Calculated properties

formula  symmetry  system  functional  remark  result
CH₃CH₂CH₂N(CH₃)CH₃* → CH₃CHCH₂N(CH₃)CH₃* + H* on the Ni/Si-terminated NiSi(010) surface (lattice parameters b < a < c)  -  -  rev-vdW-DF2  not checked against measurements  reaction energy (each species adsorbed separately) -0.64 eV
HfO2  Pca21  Mg on Hf's site next to Si on Hf's site, charge -1, spin 1/2, about C1 symmetry  PBEsol on HSE06 geometries  this charge is never the stable one; the electron may be partly the host's own  net spin on all the Hf atoms -0.01 electrons; net spin on all the Mg atoms 0.00 electrons; net spin on all the O atoms 1.01 electrons; net spin on all the Si atoms -0.01 electrons
unsupported 6-cation-layer (111) slab cleaved from ferroelectric o-HfO₂ (Pca21)  -  polar axis along c, 1×2 supercell (90 Å²) with 2 OH⁻ adsorbed on the positive surface and 2 H⁺ on the negative surface, 2 La substituting for Hf and 1 oxygen vacancy, dopants in the outermost cation layer of the positive polar surface  LDA on r²SCAN+rVV10 geometries  not checked against measurements  solution energy (taking up hexagonal La2O3 and giving off monoclinic HfO2) -1.692 eV per La
Ge(100)-p(2×2) (clean, buckled dimers)  -  N atom (in C2H6N; bonded to 2 C, and to Ge of the surface) of reacted Sn(NMe2)4 (split into C6H18N3Sn (on Ge) and C2H6N (on Ge)), adsorbed at an areal density of 0.78/nm²  r²SCAN ΔSCF on r²SCAN+rVV10 geometries  not checked against measurements; other products may be lower  core-level N 1s binding-energy shift (relative to N bonded to 2 C and Sn in gaseous Sn(NMe2)4) -0.73 eV; initial-state part of the N 1s shift (relative to N bonded to 2 C and Sn in gaseous Sn(NMe2)4) 1.00 eV; final-state (screening) part of the N 1s shift (relative to N bonded to 2 C and Sn in gaseous Sn(NMe2)4) -1.73 eV